Calculated properties

compound  case  functional  remark  result
subsurface F interstitial at the Al-terminated Al3Ti(110) surface  F adlayer at 5.7 at./nm² (4 at./cell), most weakly held atom buried at its energetically preferred site no more than 2.15 Å down, rest of the layer still on the surface  rev-vdW-DF2  -  largest displacement of a host atom (in the cell, from all its F atoms together) 1.22 Å; strain energy of the host lattice (in the cell, from all its F atoms together) 1.29 eV
IrCl(CO)3 + SiH2Cl2 → Ir(SiHCl2)(CO)3 + HCl (silylation, gas phase)  -  ωB97M-V//ωB97X-D3(BJ)  not checked against measurements  transition-state enthalpy at 298 K (relative to the separated reactants, singlet path, step 1 of 2) 15.1 kJ/mol
amorphous In-Ga-Zn-O (In:Ga:Zn = 3:2:1)  O atom (bonded to 1 In and 2 Ga at 1.82 to 2.25 Å), pristine structure from quench run 5  r²SCAN  such values missed their lab check; a learned potential made the glass  quadrupole coupling C_Q of ¹⁷O 5.37 MHz; field-gradient asymmetry η 0.48
an O vacancy with added H and F near the interface of nitrided SiO2 on the polar faces of 4H-SiC  0.9 Å into the amorphous SiO2 from interface 1, the Si face, (0001), of 4H-SiC against nitrided SiO2  r²SCAN  one site in one model; this method missed its lab check  Si-H bond length (charge state 0) 1.482 Å; harmonic Si-H stretch wavenumber (charge state 0) 2221 cm-1; anharmonic Si-H stretch wavenumber (charge state 0) 2154 cm-1; harmonic Si-D stretch wavenumber (charge state 0) 1598 cm-1; anharmonic Si-D stretch wavenumber (charge state 0) 1563 cm-1
amorphous In-Ga-Zn-O (In:Ga:Zn = 2:3:1)  O atom (bonded to 1 In and 2 Ga; 3.05 Å from the defect) at an O vacancy (charge +2; the missing O was bonded to 1 In and 2 Ga; nearest metals Ga at 2.0 Å, In at 2.0 Å, Ga at 3.0 Å, Ga at 3.1 Å and Ga at 3.5 Å)  LAK on r²SCAN geometries  such values missed their lab check; a learned potential made the glass  quadrupole coupling C_Q of ¹⁷O 4.85 MHz
H_i near the SiO2/Al0.25Ga0.75N interfaces (polar faces of Al0.25Ga0.75N)  2.6 Å into the Al0.25Ga0.75N from interface 2, the N face, (000-1), of Al0.25Ga0.75N against SiO2, bonded to 1 N at charge +1, bonded to 3 Al at charge -1, Fermi level at the VBM of Al0.25Ga0.75N, against H2 molecules  HSE06  one site in one model; its depth differs with its charge; not checked against measurements  formation energy (charge -1) 4.60 eV
clean rutile TiO2(110)  ordered monolayer of the carboxylic acid C12H24O2 (R-COOH → RCOO* + H*, R = undecyl, H* on a surface anion), surface density 3.49 molecules per nm², 2 in each cell  optB88-vdW on rev-vdW-DF2 geometries  this kind of calculation missed its lab check; sensitive to the slab's thickness; such changes were mostly too negative  change in work function on coating (the step in the vacuum level, with no band bending) -1.22 eV
a-HfO2 with F coverage of 6.7 nm⁻²  C atom (bonded to 3 H and C) of intact adsorbed acetic acid, at a coverage of 0.84/nm²  r²SCAN+rVV10  one small patch, and a learned potential made the glass; the surface is metastable, as it has a lower form; at best metastable, as a reacted form is lower; a bond of the surface opens  bond length C-H 1.09 Å; bond length C-C 1.48 Å; height above the adsorbate-free surface's top heavy atom 1.4 Å